{"compound": "reactant complex of the gas-phase ligand exchange Ni(tmeda)Cl2 + BH3 → NiH(tmeda)Cl + BH2Cl", "system": "triplet; tmeda: tetramethylethylenediamine", "method": "PBE0-D3(BJ)//ωB97X-D3(BJ)", "remark": "not checked against measurements", "enthalpy change from the free reactants at 298 K [kJ mol⁻¹]": -71.5}
{"compound": "bixbyite In2O3", "space_group": "Ia-3", "system": "P on In's site, C2-symmetric In site, charge +2, no free-carrier scattering, 1e20 defects/cm³", "method": "HSE06 (partly with r²SCAN force constants) + T-matrix and Boltzmann transport", "remark": "the same calculation in r2SCAN missed its lab check on dopants that give free carriers; the defect's scattering is probably a little low", "mode-averaged phonon-defect scattering rate at ν = 0.5 THz [ns⁻¹]": 0.33, "mode-averaged phonon-defect scattering rate at ν = 1 THz [ns⁻¹]": 5.7, "mode-averaged phonon-defect scattering rate at ν = 1.5 THz [ns⁻¹]": 37, "mode-averaged phonon-defect scattering rate at ν = 2 THz [ns⁻¹]": 150, "mode-averaged phonon-defect scattering rate at ν = 3 THz [ns⁻¹]": 180, "mode-averaged phonon-defect scattering rate at ν = 4 THz [ns⁻¹]": 150}
{"compound": "alpha-quartz silicon(IV) oxide", "system": "aluminum-on-silicon substitution neighboring a carbon-on-silicon substitution, charge 0, C1 symmetry, local vibrational mode: the highest of 2, mainly a stretch of O-C", "method": "DFT (r2SCAN)", "remark": "its lab check passed, but had no case like this", "Δω_harm (¹²C→¹³C at defect C) [cm-1]": -42.2, "harmonic isotopic shift on replacing ¹⁶O with ¹⁸O at a site 1.24 Å from the defect's C [cm-1]": -26.4}
{"compound": "amorphous multicomponent oxide with In, Ga and Zn cations in a mole ratio of 1:3:2", "system": "O atom (bonded to 1 In, 1 Ga and 1 Zn; 2.99 Å from the defect) at interstitial H (charge -1; as a hydroxyl; nearest metals Zn at 2.6 Å, Ga at 2.6 Å, Ga at 2.7 Å, In at 3.3 Å and In at 3.3 Å)", "method": "DFT (r2SCAN)", "remark": "not checked against measurements; a learned potential made the glass; metals trap two of the electrons, and in HSE06 such forms are almost never as stable as charge +1; without the cell's charged background, about 0.2 eV higher per unit of positive charge; with the core hole its sign may differ", "initial-state O 1s core-level shift (CLS) from the mean O binding energy in the defect-free film [eV]": 0.08, "initial-state contribution to the O 1s binding energy shift, referenced to the same atom with no defect present [eV]": 0.23}
{"compound": "Cl⁻ + SiCl(OH2)⁺ ion-pair channel of gas-phase SiCl2(OH2) under electron impact", "method": "PBE0-D3(BJ)//ωB97X-D3(BJ)", "remark": "not checked against measurements", "thermochemical threshold Eth(0 K) [eV]": 7.24}
{"compound": "F_i defect in amorphous In-Ga-Zn oxide, cation ratio In:Ga:Zn = 3:2:1", "system": "charge -1, as a fluoride ion, with F bonded to In at 2.05 Å, Zn at 2.12 Å", "method": "DFT (r2SCAN)", "remark": "a learned potential made the glass", "ω_max of the defect (harmonic, host fixed) [cm-1]": 430, "Bader effective charge of that F [e]": -0.76}
{"compound": "H3O⁺-assisted aqueous reaction of H3PO4 with the low-k SiOCH model cluster Si(OSiH3)2(CH3)-OSiH3 that breaks the Si–O bond", "system": "3 further explicit waters, etchant at 1 mol/L, its parts already together, direct path with no adduct", "method": "ωB97M-V/C-PCM//B3LYP-D4", "remark": "this method missed its lab check", "Gibbs free energy of association of the separated reactants into the reactant complex at 25 °C [kJ mol⁻¹]": 29.6, "ΔG(separated reactants → TS, 25 °C) for concerted Si–O bond formation and cleavage with 2 H transfers [kJ mol⁻¹]": 78.0, "product-complex free energy at 25 °C, referenced to the free reactants [kJ mol⁻¹]": 35.7}
{"compound": "Cl_O defect in a-In-Ga-Zn-O with a cation ratio of In:Ga:Zn = 2:1:2", "system": "at an O site originally bonded to Ga at 1.80 Å, Zn at 1.96 Å, In at 2.10 Å, Fermi level at the conduction band minimum, against ½Cl2 and ½O2", "method": "DFT (r2SCAN)", "remark": "a learned potential made the glass; not checked against measurements; one site in one model", "defect formation energy, q = +1 [eV]": 1.63}
{"compound": "the reaction Si2Cl6* → 2 SiCl3* on Si-terminated C54-TiSi2(111)", "method": "RPBE//rev-vdW-DF2", "remark": "not checked against measurements", "reaction energy with each species adsorbed separately [eV]": -0.56}
{"compound": "[Ga(H2O)6]³⁺(aq) + CO3²⁻(aq) ⇌ [Ga(HCO3)(OH)(H2O)4]⁺(aq) + H2O", "system": "ligand, in any protonation state: carbonate", "method": "LC-ωPBE-D3(BJ)/SMD//B3LYP-D4 with no outer waters", "remark": "the same calculation in ωB97M-V/SMD missed its lab check; the method's mean absolute error on like measurements is 8.8 log units", "binding constant expressed as log10 K at 25 °C": 29.9}
{"compound": "InGaZnO4 (amorphous, quench rate = 3 K/ps)", "system": "In atom (with a share of the trapped electrons; neighbours O at 2.10, 2.19, 2.22 and 2.27 Å; nearest metal Ga at 2.71 Å; 1.64 Å from the defect) at an O vacancy holding one H (charge -1; as H on metal; the missing O was bonded to 1 In and 2 Ga; nearest metals Ga at 1.6 Å, In at 1.6 Å, Ga at 2.2 Å, In at 3.1 Å and Ga at 3.6 Å)", "method": "HSE06 ΔSCF on r²SCAN geometries", "remark": "not checked against measurements; a learned potential made the glass; metals trap two of the electrons, and in HSE06 such forms are almost never as stable as charge +1; without the cell's charged background, about 0.2 eV higher per unit of positive charge", "core-electron binding energy shift ΔCEBE of In 3d from the In mean in the defect-free film [eV]": -0.67}
{"compound": "TaN (tantalum(III) nitride)", "space_group": "P-6m2, #187", "system": "silicon-on-tantalum substitution", "method": "PBEsol on r²SCAN geometries", "remark": "not checked against measurements", "solution energy of Si relative to bulk Si and bulk Ta [eV]": 3.75}
{"compound": "the reaction CH3CC(O)CCHCHC* + O* → CH2CC(O)CCHCHC* + OH* on Ir(111)", "method": "rev-vdW-DF2", "length of the breaking C-H bond in the transition state [Å]": 1.36, "length of the forming H-O bond in the transition state [Å]": 1.43, "absolute value of the transition-state imaginary frequency, frozen slab [cm-1]": 1342, "net atomic Bader charges summed over the adsorbate in the transition state [e]": -1.32, "change in forward activation energy on including zero-point energy [eV]": -0.14}
{"compound": "amorphous In-Zn-O with In:Zn = 1:1", "system": "O atom (bonded to 3 In and 1 Zn; 3.98 Å from the defect) at an O vacancy (charge 0; the missing O was bonded to 2 In and 2 Zn; nearest metals Zn at 1.6 Å, In at 2.0 Å, Zn at 2.1 Å, In at 2.3 Å and Zn at 3.4 Å)", "method": "HSE06 on r²SCAN geometries", "remark": "such values missed their lab check; a learned potential made the glass; it may ionize in a larger cell", "C_Q (e²qQ/h) of ¹⁷O [MHz]": -2.54}
{"compound": "Ge (germanium)", "space_group": "Fd-3m, #227", "system": "γ-line for a rigid shift of 1/6[11-2] on the (111) plane, in the glide set", "method": "PBEsol on r²SCAN geometries", "remark": "not checked against measurements", "γus (normal relaxation only) [mJ/m²]": 1478, "generalized stacking fault energy (GSFE) at the end of the slip path, relaxed only normal to the fault plane [mJ/m²]": 70.5}
{"compound": "WAl5", "space_group": "P6_322, #182", "system": "(10-11)-oriented surface, outer planes as cut: Al/Al/Al/Al at depths of 0.0/0.3/0.6/0.9 Å, number 2 by rising energy of 2 such terminations, which differ deeper down", "method": "r²SCAN+rVV10//rev-vdW-DF2", "remark": "not checked against measurements", "surface energy per unit area (at mid-range chemical potentials) [J m-2]": 1.89}
{"compound": "Me-amd adsorbed on Al/Ni-terminated NiAl(110) precovered with 4.9 CN per nm²", "system": "1.64 nm² cell, Me-amd: N,N'-dimethylacetamidinate", "method": "rev-vdW-DF2", "q_ads (Bader) [e]": -0.79, "change in work function due to adsorption [eV]": -0.80, "highest adsorbate normal-mode frequency (harmonic approximation) [cm-1]": 3086}
{"compound": "Fe", "space_group": "Im-3m", "system": "interstitial N at the 1/2⟨111⟩ edge dislocation, Burgers vector 1/2⟨111⟩, line along ⟨112⟩, glide plane (110), one defect per 7.0 Å of line", "method": "RPBE", "remark": "functionals differ widely in iron", "Hirshfeld magnetic moment of N at the dislocation core [μB]": 0.04}
{"compound": "slab model of the monoclinic HfO2 (-111) surface (P21/c, free-standing, 8 cation layers)", "system": "with 4 H2O taken up on each face per 44 Å² cell", "method": "LDA on r²SCAN+rVV10 geometries", "remark": "the same calculation in r2SCAN+rVV10 missed its lab check", "surface energy per unit area (mean of both faces, relative to the crystal and free H2O at 0 K) [J m-2]": -0.85, "integral adsorption energy per H2O, starting from the uncovered film (negative for exothermic uptake) [eV]": -1.526}
{"compound": "Zr2Si (dizirconium silicide)", "space_group": "I4/mcm, #140", "system": "stoichiometric crystal", "method": "PBEsol + transition-state theory with r²SCAN vibrations", "remark": "the same calculation in r2SCAN missed its lab check on diffusion in compounds; a lower path may exist", "in-plane (basal) diffusion activation energy Q of Zr at 300 °C (net atomic transport, not tracer) [eV]": 5.52, "log10 D of Zr (D in cm²/s, net transport, not tracer) at 100 °C, perpendicular to the c axis": -74.6, "log10 D of Zr (D in cm²/s, net transport, not tracer) at 300 °C, perpendicular to the c axis": -48.6, "log10 D of Zr (D in cm²/s, net transport, not tracer) at 400 °C, perpendicular to the c axis": -41.4}
{"compound": "bare Mo(110)", "system": "reaction MoO2(acac)2 → C10H13MoO6* + H* (by C-H scission; MoO2(acac)2 = bis(acetylacetonato)dioxomolybdenum) at a full inhibitor layer of bis(dimethylamino)dimethylsilane (bound by SiMe2(NMe2)2 → SiC6H17N2* + ½ H2; 2.0 per nm²), 1.54 nm² cell", "method": "optB88-vdW//r²SCAN+rVV10", "remark": "not checked against measurements; the adsorbed precursor is ionized, so this holds only at about one per cell; the inhibitors move aside, over an unknown barrier", "activation energy from the adsorbed state [eV]": 1.04}
{"compound": "PdP3 (palladium triphosphide)", "space_group": "Im-3, #204", "system": "r2SCAN structure", "method": "DFT (r2SCAN)", "ρ₀λ figure of merit in the constant-mean-free-path approximation [×10⁻¹⁶ Ω m²]": 24.6}
{"compound": "bare TiN(100)", "system": "bis(cyclopentadienyl)dihydridomolybdenum adsorbed on a full inhibitor layer of bis(dimethylamino)dimethylsilane (bound by SiMe2(NMe2)2 → SiC4H12N* + C2H6N*; 1.1 per nm²), less one molecule per cell,, 1.78 nm² cell", "method": "transition-state theory on optB88-vdW//r²SCAN+rVV10", "remark": "not checked against measurements; with estimated vibrations", "Arrhenius parameter Ea of molecular desorption at 250 °C [eV]": 2.00, "log10 of the rate constant for non-dissociative desorption in s⁻¹ at 150 °C": -5.9, "log10 of the rate constant for non-dissociative desorption in s⁻¹ at 250 °C": -1.4, "log10 of the rate constant for non-dissociative desorption in s⁻¹ at 350 °C": 1.7}
{"compound": "hydrogenated amorphous silicon carbide (SiC:H) with 42% H (modelled as Si40C44H60)", "system": "one H2O molecule, at one cell's lowest site, centred 2.37 Å from the nearest atom of the undisturbed glass, closest contact H to H 1.56 Å, at rest", "method": "r²SCAN+rVV10", "remark": "the glass is a bond-switching model", "total Bader charge of the molecule [e]": -0.05, "maximum bond length in the molecule [Å]": 0.974, "Δr_max of the host atoms [Å]": 0.12, "strain energy E_strain of the host glass [eV]": 0.04}